crystal  space group  case  theory  remark  result
w-GaN:In with In at 33.3% of cation sites  -  (0001) film at 0% biaxial strain, one quasi-random Ga32In16N48 cell  DFT (PBEsol)  the same calculation in r2SCAN+rVV10 missed its lab check  ε∞ (E ⊥ c) 6.88; out-of-plane optical dielectric constant (parallel to c) 7.10
the reaction cyclo[C(CH3)CH2CH2CH2CHCH]* → cyclo[C(CH3)CH2CH2CHCHCH]* + H* on Mo(110)  -  -  harmonic transition-state theory on RPBE//rev-vdW-DF2  -  200 °C forward rate constant, log10(k/s⁻¹) 10.6; 300 °C forward rate constant, log10(k/s⁻¹) 11.1; 400 °C forward rate constant, log10(k/s⁻¹) 11.4; log10 of the reverse rate constant in s⁻¹ at 300 °C, per site at unit coverages 5.6
Si-I  -  Au_Si-F_i associate, charge 0, spin 1, about Cs symmetry, nucleus: Si with 4 Si at 2.36 Å, 3.71 Å from the atom with the most spin, mean of 4 alike  DD-PBE0 on HSE06 geometries  the ground state is unsure  site spin magnetisation (Voronoi-cell integration) 0.023 electrons
a free-standing (110) film of 8 cation layers cut from polar orthorhombic (Pca21) ZrO2  -  polar axis c, with 1 HF taken up on each face per 37 Å² cell  one-shot HSE06 on r2SCAN+rVV10 orbitals and geometries  not checked against measurements; sensitive to the arrangement of H; the k-mesh can miss a band edge  E_vac − E_VBM averaged over both surfaces 8.21 eV; electron affinity averaged over both surfaces 2.62 eV; computed energy gap (counting any surface states) 5.60 eV
single K interstitial in borosilicate glass containing four B per 15 Si atoms  -  charge +1, mean over cells  r2SCAN meta-GGA  not checked against measurements; the glass is a bond-switching model; a lower path may be missing  energy barrier to migrate 10 Å from the most stable site 0.84 eV
baddeleyite-type HfO2  -  Au_Hf, net spin 0 μB at charge +1 and 1 μB at charge 0, in a metastable form at charge 0  HISS + one-dimensional multiphonon theory with HSE06 coupling  one charge is never the lowest (negative U); the host also self-traps holes; such values missed their lab check badly, and real capture can be far faster  direct NMP hole capture cross section, 300 K, charge state 0 4.4e-18 cm²
tetragonal LaSi2  I41/amd  0.2 at.% excess La  PBEsol + dilute-defect thermodynamics  the same calculation in r2SCAN missed its lab check on diffusion in compounds; a lower path may exist  effective diffusion activation energy, La vacancy mechanism, c direction, 300 °C, including vacancy formation and migration 6.39 eV; effective Ea of diffusion by the divacancy mechanism at 300 °C, c direction, sum of formation and migration energies 4.90 eV; effective activation energy of La interstitial diffusion along the c axis at 300 °C (formation + migration) 6.03 eV; effective activation energy of Si interstitial diffusion along the c axis at 300 °C (formation + migration) 4.43 eV
trigonal SiO2  P3121  α-quartz structure, in tension along [2-1-13], other stresses relaxed  r2SCAN meta-GGA  the indices depend on the axes' setting, which may be turned 180° about c from the usual one  volume change at 31.2% tensile strain 10.3 %; volume change at 31.9% tensile strain 9.6 %
aqueous conversion of [Bi(C3H4N2)(OH)(H2O)4]²⁺ (pentagonal pyramidal, singlet, ligand bound by 1 ring N, protonated at ring N) to [Bi(C3H4N2)(OH)(H2O)3]²⁺ (square pyramidal, singlet, ligand bound by 1 ring N, protonated at ring N)  -  balanced by liquid water; ligand, in any protonation state: pyrazole  r2SCAN-D4/SMD//B3LYP-D4 with no outer waters  not checked against measurements  standard-state Gibbs free energy change (25 °C) 2.2 kJ mol⁻¹
gas-phase reaction LaCp2(NMe2) → LaCp2 + NMe2  -  -  PBE0-D3(BJ)  -  La-L bond length in the reactant (L = leaving ligand, bound through N) 2.261 Å; Σ(Wiberg-Mayer bond orders) to the leaving ligand 0.98; relaxed force constant of the cleaved bond, before cleavage 186 N/m; Bader charge of the leaving ligand in the reactant -0.64 e; De to unrelaxed fragments 337 kJ mol⁻¹
pair of neutral H and Ne atoms in vacuum  -  lowest electronic state found, head-on collision, by centre-of-mass energy  scalar-relativistic ωB97M-V  not checked against measurements  r_min at 1000 eV 0.0887 Å
amorphous InGaZnO4 of low density (5.53 g/cm³)  -  In atom (bonded to 6 O at 2.12 to 2.28 Å), defect-free, quenched sample 2  r2SCAN with semicore states  such values missed their lab check, which had only other elements; a learned potential made the glass  indium-115 quadrupolar coupling C_Q -146 MHz
pair of neutral K and I atoms in vacuum  -  lowest electronic state found, classical scattering by the repulsive part of the potential, by centre-of-mass energy  scalar-relativistic PBE0  not checked against measurements  elastic momentum-transfer cross section Qm at 100 eV 5.10 Å²; elastic momentum-transfer cross section Qm at 300 eV 2.96 Å²; elastic momentum-transfer cross section Qm at 1000 eV 1.46 Å²; elastic momentum-transfer cross section Qm at 3000 eV 0.712 Å²
gaseous Ni(C2H4)  -  name: (ethylene)nickel  binary-encounter-Bethe (BEB) theory on Hartree-Fock orbitals with an ωB97M-V threshold  not checked against measurements; its ionization threshold is unsure; Hartree-Fock's electronic state may differ from DFT's  total electron ionization (EI) cross-section maximum 9.00 Å²; position of the maximum in the electron ionisation cross-section 94 eV
H-covered Ge(001)-2×1  -  reaction Sn (second layer) + Ge (top layer) → Sn (top layer) + Ge (second layer) (direct exchange between the top two layers; the two bonded atoms swap places directly, with no adatom or vacancy to help), 2.56 nm² cell  rev-vdW-DF2//r2SCAN+rVV10  not checked against measurements  activation barrier 2.13 eV; activation energy for the back reaction 2.13 eV; overall reaction barrier, maximum energy rise from any state to a subsequent state 2.13 eV
gaseous MoMeF3  -  name: trifluoro(methyl)molybdenum  B2GP-PLYP-D3(BJ)//ωB97X-D3(BJ)  the singlet is spin-contaminated, so the true gap is probably about twice this  triplet-to-singlet electronic energy change 0.43 eV